Calculated properties

Crystal & Space group & Case & Method & Remark & Fermi contact term of the ¹⁸¹Ta hyperfine coupling [MHz] \\
\hline
diamond cubic Si & Fd-3m & Ta on Si's site, charge -1, spin 1, about Td symmetry, nucleus: Ta with 4 Si at 2.49 Å, part of the defect and with the most spin & DD-PBE0 on HSE06 geometries & transition-metal guests' couplings missed their lab check; much of the isotropic part may be the PAW potential's error; the PAW potential made test molecules' isotropic parts too large; the orbital term is left out, and may be large; the isotropic part lacks core polarization & -111 \\
monoclinic HfO2 & P21/c & interstitial Ta, charge -2, spin 1/2, about C1 symmetry, nucleus: Ta with 5 O at 2.12 to 2.22 Å and 3 Hf at 2.56 to 2.84 Å, part of the defect and with the most spin & DD-PBE0 on HSE06 geometries & transition-metal guests' couplings missed their lab check; this charge is never the stable one; much of the isotropic part may be the PAW potential's error; the PAW potential made test molecules' isotropic parts too large; the orbital term is left out, and may be large; the isotropic part lacks core polarization & 107 \\